Calculated properties

crystal & space group & system & theory & remark & result \\
\hline
gaseous B(NH2)⁺ & - & doublet, cation of: amidoboron & ωB97X-D3(BJ) & - & harmonic wavenumber (mode 1 of 6 in ascending order) 672 cm-1; harmonic wavenumber (mode 2 of 6 in ascending order) 719 cm-1; harmonic wavenumber (mode 3 of 6 in ascending order) 1468 cm-1; harmonic wavenumber (mode 4 of 6 in ascending order) 1628 cm-1; harmonic wavenumber (mode 5 of 6 in ascending order) 3466 cm-1; harmonic wavenumber (mode 6 of 6 in ascending order) 3539 cm-1 \\
cubic BAs & - & hydrogen interstitial defect adjacent to a hydrogen interstitial defect, charge 0, C3v symmetry, local vibrational mode: the 2nd highest of 6, mainly a stretch of As-H & PBEsol at r2SCAN's lattice & the cell may be too small & harmonic wavenumber (64-site cell, one k-point) 1987 cm-1 \\
silicon (001) (clean, 2x1 reconstruction) & - & band of the Sn-H stretch of SnH3 bonded to Si (the higher in wavenumber of 2 such; one mode per cell) at the reacting site after the step SnH4(g) → SnH3* + H* (at the two atoms of one dimer (bare Si and bare Si)), A$_{cell}$ = 2.4 nm² & r2SCAN+rVV10 & the product may have lower forms & harmonic wavenumber 1910 cm-1; anharmonic wavenumber (Morse estimate) 1846 cm-1; harmonic wavenumber with D in place of H 1355 cm-1 \\
β-Si3N4(0001) with 6.0 NH2 and 6.0 NH per nm² & - & gain peak (mostly the twist of NH2 bonded to two Si; the lower in wavenumber of 2 such) in the infrared difference spectrum (after less before, reacting groups only, field normal to the surface, 20 cm-1 line width) of the step N-H* + MoF6 → N-MoF5* + HF, 1.5 nm² cell & r2SCAN+rVV10 & such values missed their lab check in r2SCAN+rVV10; the product may have lower forms & harmonic wavenumber 1105 cm-1 \\
hydroxylated α-Al$_2$O$_3$(0001) (15.3 bridging OH/nm²) & - & band of the O-H stretch of hydrogen-bonded OH bonded to two Al (the higher in wavenumber of 2 such; one mode per cell) at the reacting site after the step O-H* + Hf(MeCp)2Me(OMe) → O-Hf(MeCp)2(OMe)* + CH4, A$_{cell}$ = 1.4 nm² & PBEsol & such values missed their lab check in r2SCAN+rVV10; the product may have lower forms & harmonic wavenumber 3519 cm-1 \\
orthorhombic HfO$_2$ & Pca2$_1$ & substitutional carbon on the oxygen site adjacent to a hydrogen interstitial defect, charge -1, at a 4-fold site of O, C1 symmetry, local vibrational mode: the 3rd highest of 3 & PBEsol at r2SCAN's lattice & its lab check passed, but had no case like this; may lie within the host's longitudinal optical band & harmonic wavenumber 781 cm-1 \\
α-quartz SiO$_2$ & - & substitutional fluorine on the oxygen site adjacent to a fluorine interstitial defect, charge 0, C1 symmetry, local vibrational mode: the 2nd highest of 2, in a phonon gap & HSE06 at r2SCAN's lattice & its lab check passed, but had no case like this; may lie within the host's longitudinal optical band & harmonic wavenumber 912 cm-1 \\
bare Ru(0001) surface & - & band of the rock of CH3 bonded to N (mixed with the antisymmetric N-C stretch of CH3 bonded to N; the 2nd highest in wavenumber of 4 such; 13 modes per cell) at the reacting site after the step Hf(NMe2)4 → Hf(NMe2)3* + NMe2*, A$_{cell}$ = 1.0 nm² & PBEsol & such values missed their lab check in r2SCAN+rVV10; the product may have lower forms & harmonic wavenumber (intensity-weighted mean) 1049 cm-1 \\
a-Si$_2$N$_2$O with 1.7 NH$_2$, 3.4 OH and 3.4 NH surface sites per nm² & - & band of the O-H stretch of hydrogen-bonded OH bonded to Si (the higher in wavenumber of 2 such; one mode per cell), A$_{cell}$ = 1.2 nm² & r2SCAN+rVV10 & such values missed their lab check in r2SCAN+rVV10; one small patch, and a learned potential made the glass & harmonic wavenumber 3657 cm-1; harmonic wavenumber with D in place of H 2661 cm-1 \\
gaseous FeH2⁻ & - & quartet, anion of: iron dihydride & ωB97X-D3(BJ) & - & harmonic wavenumber (mode 1 of 4 in ascending order) 495 cm-1; harmonic wavenumber (mode 2 of 4 in ascending order) 495 cm-1; harmonic wavenumber (mode 3 of 4 in ascending order) 1366 cm-1; harmonic wavenumber (mode 4 of 4 in ascending order) 1507 cm-1 \\
germanium (100)-(2×1) surface with one OH group and one hydrogen atom per dimer and the groups lined up on one side of the row & - & band of the O-H stretch of OH bonded to Ge (4 modes per cell) at the reacting site before the step O-H* + SiMe3(NMe2) → O-SiMe3* + HNMe2, A$_{cell}$ = 1.3 nm² & r2SCAN+rVV10 & - & harmonic wavenumber (intensity-weighted mean) 3758 cm-1; anharmonic wavenumber (Morse estimate) 3570 cm-1; harmonic wavenumber with D in place of H 2736 cm-1 \\
4H-SiC & P63mc & F on C's site next to interstitial O, 4H polytype, charge +1, Cs symmetry, local vibrational mode: the only one, an asymmetric Si-O-Si stretch & HSE06 at r2SCAN's lattice & - & harmonic wavenumber 1044 cm-1 \\
monoclinic ZrO2 & P21/c & Al on Zr's site next to interstitial H, charge 0, C1 symmetry, local vibrational mode: the highest of 2, mainly a stretch of O-H & RPBE at r2SCAN's lattice & - & harmonic wavenumber (72-site cell, one k-point) 3564 cm-1 \\
gaseous Ni(CO) & - & name: carbonylnickel & ωB97X-D3(BJ) & - & harmonic wavenumber (mode 1 of 4 in ascending order) 354 cm-1; harmonic wavenumber (mode 2 of 4 in ascending order) 355 cm-1; harmonic wavenumber (mode 3 of 4 in ascending order) 586 cm-1; harmonic wavenumber (mode 4 of 4 in ascending order) 2127 cm-1 \\
gaseous NbF2Cl⁻ & - & quartet, anion of: chlorodifluoroniobium & ωB97X-D3(BJ) & a ground state's spin is unsure & harmonic wavenumber (mode 1 of 6 in ascending order) 81 cm-1; harmonic wavenumber (mode 2 of 6 in ascending order) 93 cm-1; harmonic wavenumber (mode 3 of 6 in ascending order) 135 cm-1; harmonic wavenumber (mode 4 of 6 in ascending order) 322 cm-1; harmonic wavenumber (mode 5 of 6 in ascending order) 549 cm-1; harmonic wavenumber (mode 6 of 6 in ascending order) 554 cm-1 \\
rutile TiO$_2$ & - & oxygen vacancy adjacent to a hydrogen interstitial defect, charge +1, C2v symmetry, local vibrational mode: the 2nd highest of 2 & RPBE at r2SCAN's lattice & the perfect host has unstable modes in r2SCAN; the H fills the vacancy & harmonic wavenumber (78-site cell, one k-point) 982 cm-1 \\
clean Si0.75Ge0.25(001)-2×1 & - & band of the Si-H stretch of SiH bonded to Ge and two Si (one mode per cell) at the reacting site after the step GeH4(g) → GeH3* + H* (at the two atoms of one dimer (bare Si and bare Si)), 2.4 nm² cell & PBEsol & the product may have lower forms & harmonic wavenumber 2087 cm-1 \\
gaseous ZrOF2 & - & name: difluorooxozirconium & ωB97X-D3(BJ) & - & harmonic wavenumber (mode 1 of 6 in ascending order) 85 cm-1; harmonic wavenumber (mode 2 of 6 in ascending order) 173 cm-1; harmonic wavenumber (mode 3 of 6 in ascending order) 240 cm-1; harmonic wavenumber (mode 4 of 6 in ascending order) 617 cm-1; harmonic wavenumber (mode 5 of 6 in ascending order) 647 cm-1; harmonic wavenumber (mode 6 of 6 in ascending order) 995 cm-1 \\
gaseous NbBr3⁻ & - & quartet, anion of: niobium tribromide & ωB97X-D3(BJ) & - & harmonic wavenumber (mode 1 of 6 in ascending order) 23 cm-1; harmonic wavenumber (mode 2 of 6 in ascending order) 50 cm-1; harmonic wavenumber (mode 3 of 6 in ascending order) 50 cm-1; harmonic wavenumber (mode 4 of 6 in ascending order) 192 cm-1; harmonic wavenumber (mode 5 of 6 in ascending order) 276 cm-1; harmonic wavenumber (mode 6 of 6 in ascending order) 276 cm-1 \\
gaseous MoClI⁻ & - & sextet, anion of: chloroiodomolybdenum & ωB97X-D3(BJ) & - & harmonic wavenumber (mode 1 of 4 in ascending order) 55 cm-1; harmonic wavenumber (mode 2 of 4 in ascending order) 55 cm-1; harmonic wavenumber (mode 3 of 4 in ascending order) 174 cm-1; harmonic wavenumber (mode 4 of 4 in ascending order) 307 cm-1 \\
AlN(10-10), with one NH2 on each top Al and one H on each top N & - & band of the antisymmetric N-H stretch of weakly hydrogen-bonded NH2 bonded to Al and Hf (one mode per cell) at the reacting site after the step N-H* + Hf(NEtMe)4 → N-Hf(NEtMe)3* + HNEtMe, 0.9 nm² cell & r2SCAN+rVV10 & noisy force constants; the product may have lower forms & harmonic wavenumber 3432 cm-1; harmonic wavenumber with D in place of H 2520 cm-1 \\
cubic InP & F$\bar{4}$3m & indium vacancy adjacent to a hydrogen interstitial defect, charge -2, C3v symmetry, local vibrational mode: the 2nd highest of 3, a bend or wag of H across its bond to P, 2-fold degenerate & r²SCAN & - & harmonic wavenumber 592 cm-1; harmonic wavenumber (64-site cell, one k-point) 616 cm-1; harmonic wavenumber (D in place of the defect's H) 437 cm-1 \\
gaseous GaBr2I⁺ & - & doublet, cation of: dibromoiodogallium & ωB97X-D3(BJ) & - & harmonic wavenumber (mode 1 of 6 in ascending order) 58 cm-1; harmonic wavenumber (mode 2 of 6 in ascending order) 88 cm-1; harmonic wavenumber (mode 3 of 6 in ascending order) 92 cm-1; harmonic wavenumber (mode 4 of 6 in ascending order) 190 cm-1; harmonic wavenumber (mode 5 of 6 in ascending order) 261 cm-1; harmonic wavenumber (mode 6 of 6 in ascending order) 428 cm-1 \\
wurtzite GaN & P6$_3$mc & substitutional boron on the gallium site, charge 0, C3v symmetry, local vibrational mode: the highest of 4, 2-fold degenerate & PBEsol at r2SCAN's lattice & may lie within the host's longitudinal optical band & harmonic wavenumber 748 cm-1 \\